Simulation summary

1. bare InP(001)(2×4) mixed-dimer surface, neutral Cd atom on In's site, A = 2.77 nm² per surface cell: HSE06-D3(BJ)//r2SCAN+rVV10 (remark: r2SCAN+rVV10 missed its lab check) segregation energy from the sixth atomic layer to the top atomic layer (negative if favourable) -0.42 eV, segregation energy from the sixth atomic layer to the second atomic layer (a fourfold site next to one cation) (negative if favourable) -0.18 eV, segregation energy from the sixth atomic layer to the second atomic layer (a fourfold site next to two cations) (negative if favourable) -0.34 eV, segregation energy from the sixth atomic layer to the second atomic layer (a threefold site next to one cation) (negative if favourable) -0.57 eV, segregation energy from the sixth atomic layer to the fourth atomic layer (negative if favourable) -0.26 eV
2. clean GaP(110), neutral Se atom on P's site, 1.25 nm² cell: HSE06-D3(BJ)//r2SCAN+rVV10 (remark: r2SCAN+rVV10 missed its lab check; its electronic state is in doubt; may include the trapping of the dopant's carrier) segregation energy from the sixth atomic layer to the top atomic layer (negative if favourable) -1.10 eV, segregation energy from the sixth atomic layer to the second atomic layer (negative if favourable) -0.36 eV, segregation energy from the sixth atomic layer to the third atomic layer (negative if favourable) -0.36 eV, segregation energy from the sixth atomic layer to the fourth atomic layer (negative if favourable) -0.25 eV
3. adsorbate-free GaP(110), neutral Te atom on P's site, A = 1.25 nm² per surface cell: RPBE//r2SCAN+rVV10 (remark: r2SCAN+rVV10 missed its lab check; may include the trapping of the dopant's carrier) segregation energy from the sixth atomic layer to the top atomic layer (negative if favourable) -1.40 eV, segregation energy from the sixth atomic layer to the second atomic layer (negative if favourable) -0.49 eV, segregation energy from the sixth atomic layer to the third atomic layer (negative if favourable) -0.46 eV, segregation energy from the sixth atomic layer to the fourth atomic layer (negative if favourable) -0.23 eV
4. adsorbate-free InAs(110), neutral S atom on As's site, A = 1.57 nm² per surface cell: HSE06-D3(BJ)//r2SCAN+rVV10 (remark: r2SCAN+rVV10 missed its lab check; its electronic state is in doubt; may include the trapping of the dopant's carrier) segregation energy from the sixth atomic layer to the top atomic layer (negative if favourable) -0.75 eV, segregation energy from the sixth atomic layer to the second atomic layer (negative if favourable) -0.28 eV, segregation energy from the sixth atomic layer to the third atomic layer (negative if favourable) -0.02 eV, segregation energy from the sixth atomic layer to the fourth atomic layer (negative if favourable) -0.03 eV